Calculations on the reaction Al(EtCp)Cl2* → Al(EtCp)Cl* + Cl* on Al/Ru-terminated RuAl(110) with rev-vdW-DF2 (remark: this method puts whole depositions too far uphill; an adsorbate's ring lies on the surface, and has nearly left its metal) yield an energy change of the surface reaction, each species adsorbed on its own of 0.16 eV. Calculations on an F atom (bonded to Ge of the surface) of reacted NF3 (split into F2N (on Ge) and F (on Ge)) on Ge(100)-(2×1), with one H on each dimer atom (coverage 0.78 per nm²) with r2SCAN ΔSCF on r2SCAN+rVV10 geometries (remark: other products may be lower) yield a BE(F 1s) relative to E_vac of the surface prior to adsorption (single-line experimental calibration) of 688.90 eV. Calculations on the reaction Si-O + HBr → Si-Br + H-O of one molecule with one Si-O bond in Si4O5N2 with an amorphous structure (local environment of one bond selected as typical: 1.61 Å long, 3 O and 1 N on the attacked Si, 2 Si on the outgoing O, whose other bond lies at 149° to it, in the pre-reaction complex) with r2SCAN+rVV10 (remark: a learned potential made the glass) yield a leaving-group distance d(Si–O_lg) at the attacked Si of 1.61 angstrom, a Si(attacked)–Br(molecule) distance of 3.19 angstrom, a distance d(Br–H) between the molecule's Br and the H being transferred of 1.42 angstrom and an O(leaving)–H(transferred) distance of 2.28 angstrom. Calculations on the reaction Si-OH + HBr → Si-Br + H2O of one molecule with one Si-OH bond in amorphous SiO2 (OH/Si = 1/6, modeled as Si36O75H6) (reaction at Si in 4-fold O coordination, cleaving a representative 1.61 Å bond to O that links 1 H and 1 Si at an angle of 125°) with PBE0-D3(BJ) on r2SCAN+rVV10 geometries (remark: the glass is a bond-switching model; a higher saddle may lie on the way) yield a calculated gamma-point energy gap of the simulation cell at the TS geometry of 6.20 eV. With r2SCAN+rVV10, we obtain for layered hexagonal GaN co-doped with 16.7 cat% Mg and 16.7 cat% Ti, held flat (wz (0001) in-plane lattice, ε∥ = 0%, 1 SQS, Ga32Mg8Ti8N48) an effective coordination number (ECN) of N of 3.3 and a mean interatomic distance from N to its bonded neighbors of 1.884 angstrom. Calculations on Cl at a vacancy of Si near Si on Ni's site in NiSi2 (Fm-3m) with DFT (r2SCAN) (remark: the real crystal may never be dilute in its defects) yield a displacement of the Cl atom from the nearest ideal Si lattice site of 0.74 angstrom. Calculations on the (Ga_{i}–N_{O}) defect complex in beta-Ga2O3 (C2/m) (charge +1, spin 1/2, on the O site with 3 Ga at a mean 1.87 Å, about Cs symmetry, nucleus: O with 4 Ga at 1.95 to 2.06 Å, 1.95 Å from the atom with the most spin, mean of 2 alike) with hybrid DFT (HSE06) (remark: this charge is never the stable one) yield a ¹⁷O HFC principal value Aii (lowest in magnitude) of -66.8 MHz, an oxygen-17 hyperfine interaction tensor eigenvalue with the middle absolute value of -66.9 MHz, a ¹⁷O HFC principal value Aii (greatest in magnitude) of -101 MHz and a core-polarization contribution to the ¹⁷O isotropic hyperfine coupling constant of 8.26 MHz. With r2SCAN with half a core hole, we obtain for an O atom (neighbours Zn at 1.95 Å (which has 4 O), Zn at 1.97 Å (4 O), Zn at 1.99 Å (4 O), Zn at 2.01 Å (4 O); 2.16 Å from the defect) at an O vacancy (charge +2; the missing O was bonded to 4 Zn; nearest metals Zn at 2.1 Å, Zn at 2.4 Å, Zn at 2.5 Å, Zn at 2.5 Å and Zn at 3.0 Å) in a-GaZnO (Ga:Zn = 1:5) (spectrum broadened by 1 eV, photon energies calibrated using the experimental ZnO peak) (remark: such values missed their lab check; a learned potential made the glass) a rising-edge energy at 0.25 Mb in the O K-edge absorption spectrum of 531.89 eV, a center of gravity of the O K-edge absorption from 528 to 548 eV of 538.99 eV, an energy position of peak 1 of 3 in the O K-edge X-ray absorption near-edge structure of 534.8 eV, an O K-edge absorption peak energy (2nd of 3 peaks) of 537.7 eV and an O K-edge XANES peak position (peak 3 of 3) of 546.9 eV. With r2SCAN+rVV10, we obtain for a zero-bias MIM junction of FE HfO2(001) (Pca2_1) with Nb(110) on both sides (monodomain film of 8 cation layers, body-centered cubic niobium strained to match it, abrupt interfaces, cubic fluorite as the nonpolar reference) (remark: this method missed its lab check; includes any change in the interface's bonding) an electron barrier change ΔΦn upon polarization switching (away from the electrode minus toward it) of -0.47 eV and an effective screening length of -0.035 angstrom. With hybrid DFT (HSE06), we obtain for a Pd_{Al} center in wurtzite AlN (P63mc) (N↑ − N↓ equivalent to 1 μB at q = +2 and 2 μB at q = +1) a (+2/+1) charge transition level above the VBM of 0.20 eV and a (+2/+1) charge transition level below the CBM of 5.39 eV. Calculations on interstitial-type C defect near the boundary of non-crystalline Al2O3 on non-crystalline InGaZn4O7 (1.3 Å into the amorphous Al2O3 from interface 2, bonded to 2 O + 1 Zn at charge +2, bonded to 1 Al + 1 In + 2 O at charge 0, Fermi level at the VBM of amorphous InGaZn4O7, against graphite) with HISS (remark: one site in one model; includes a wider rearrangement of the stack; not converged with the cell's size; not checked against measurements) yield a defect formation energy in charge state +1 of 1.00 eV and a defect formation energy in charge state 0 of 4.07 eV. Calculations on the (Zr_{Al}–C_{Al}) defect complex in sapphire (Al2O3) (-1 charge state, S = 1/2, symmetry close to C1) with DD-PBE0 on HSE06 geometries (remark: this charge is never the stable one) yield a total net spin on aluminum atoms of 0.02 electrons, a total net spin on carbon atoms of 0.70 electrons, a total net spin on oxygen atoms of 0.20 electrons and a total net spin on zirconium atoms of 0.08 electrons.